We ran WC on ordered Ga$_{0.25}$Al$_{0.75}$ in No. 65 and found that its density of states N(E) averaged over approximately E$_{F}$ ± 0.2 eV is 0.389 states/eV per atom, its Voigt–Reuss–Hill shear modulus is 22.11 GPa, its polycrystalline Young's modulus (Hill) is 60.44 GPa, its polycrystalline Poisson's ratio ν (Hill average) is 0.367, its polycrystalline longitudinal sound velocity is 5.253 km/s and its S-wave velocity of the polycrystalline material is 2.410 km/s.
When a 2D slab of carbon (uniaxially strained in-plane by +1%, normal to a shortest lattice vector) is calculated with PBE, the work function is 4.28 eV.
When indium copper oxide (InCuO) in No. 12 is calculated with LDA, the theoretical energy band gap is 0.00 eV.
When yttrium scandium indium nitride (YScInN$_{3}$) in No. 12 is calculated with MS2, the electron band mass is 0.40 m_e.
We ran MACE-MPA-0 (machine-learned potential) on YScSi2O7 in C2/c (C2 order with 33% unlike pairs) and found that its incompressibility is 146 GPa.
When delafossite ScCuO2 in R-3m (+0.75% shear strain between [11-20] and [1-100]) is calculated with PBEsol (remark: without LO-TO splitting), the highest optical phonon frequency at Γ is 693 1/cm.
When ordered PdSi$_{0.25}$Ge$_{0.75}$ in No. 6 (keeping the Ni$_{4}$SiGe$_{3}$ lattice) is calculated with PBE, the mean nearest-neighbour distance is 2.394 Å and the ⟨d⟩ from the Pd site to its 10 NNs is 2.568 Å.
When ordered Mg$_{0.25}$Zn$_{0.75}$O in No. 215 (uniaxial strain ∥ [001]: +1.5%) is calculated with rigid-ion Morse (force field), the cell volume per atom is 11.8 Å³/atom.